Calculated properties

At the PW6B95-D3(BJ)//ωB97X-D3(BJ) level, the post-reaction complex for the gas-phase ligand metathesis InF₃ + AlCl₃ → InClF₂ + AlCl₂F (multiplicity = 1) (remark: not checked against measurements) shows an enthalpy minus the summed enthalpies of the isolated reactants, all at 298 K of -295.9 kJ mol⁻¹.

According to B3LYP-D4/C-PCM, the third intermediate in the aqueous cleavage of the Ge-O bond of Ge(OH)2F-OGe(OH)3 (a cluster model of GeO2) by water (3 further explicit waters, in pure water, associative path; at this point: adduct) has a Ge(central)–O(leaving) bond length of 2.032 Å.

According to rev-vdW-DF2, Al(CH3)Cp adsorbed on Al/Ir-terminated IrAl(110) has an adsorbate net charge from Bader charge analysis of 0.31 e, a Δφ on adsorption at 1.02 nm² per adsorbate of -0.84 eV and a top harmonic vibrational frequency of the adsorbed species of 3071 cm-1.

At the PBEsol ΔSCF on r2SCAN+rVV10 geometries level, a C atom (bonded to O and Co, and to 2 Si and Ti of the surface) of intact adsorbed CoCp(CO)2 on bare C54-TiSi2(001) (coverage 0.64 per nm²) (remark: its lab check passed, but had no case like this; the thin slab distorts; the surface is metastable, as it has a lower form; at best metastable, as a reacted form is lower; a bond of the surface opens) shows a C 1s core-level binding energy relative to EF (calibrated against one experimental peak) of 284.49 eV.

At the LC-ωPBE-D3(BJ)/SMD//B3LYP-D4 level, the aqueous oxidation of the Ga-As bond of Ga(OH)2(H2O)-AsH2 (a cluster model of GaAs) by H2O2 (no further explicit waters, etchant at 1 mol/L, multistep oxidation) (remark: this method missed its lab check; includes the metal's uptake of water; the metal may hold too few waters) shows a Gibbs free energy of association of the separated reactants into the reactant complex at 25 °C of 19.2 kJ mol⁻¹, a Gibbs energy of the first transition state relative to the separated reactants (Ga-O forms, Ga-O breaks and H transfer, 25 °C) of 70.7 kJ/mol, a ΔG(INT) relative to isolated reactants (bond unbroken, new metal-bound group other than H₂O, T = 25 °C) of 19.0 kJ mol⁻¹, a Gibbs energy of the second transition state relative to the separated reactants (Ga-O forms, As-O forms, Ga-As breaks, O-O breaks and 2 H transfers, 25 °C) of 145.8 kJ/mol and a free energy of the product complex with respect to the isolated reactants at 25 °C of -304.7 kJ mol⁻¹.

At the CCSD(T)//PBE0-D3(BJ) level, the gas-phase reaction Hf(NMe2)3(dmp) → Hf(NMe2)3 + dmp (dmp: 3-dimethylaminopropyl) (remark: not checked against measurements) shows a BDE_298 of 367.2 kJ mol⁻¹.

At the HSE06 level, diffusion of the interstitial H in bulk diamond-cubic Si (q = 0 e) (remark: not checked against measurements) shows an activation barrier for migration of 0.40 eV.

According to r²SCAN, an In atom (bonded to 6 O; 3.76 Å from the defect) (the higher in coupling of 2 such) at an O vacancy holding one H (charge +1; as H on metal; the missing O was bonded to 1 In and 3 Zn; nearest metals Zn at 1.9 Å, Zn at 2.3 Å, In at 2.6 Å, Zn at 2.9 Å and Ga at 3.2 Å) in a-InGaZnO₄ (cooling rate 270 K/ps) (remark: such values missed their lab check, which had only other elements; a learned potential made the glass; includes a lasting rearrangement of the glass) has a ¹¹⁵In quadrupolar coupling constant C_Q of -99 MHz and a quadrupolar asymmetry of 0.29.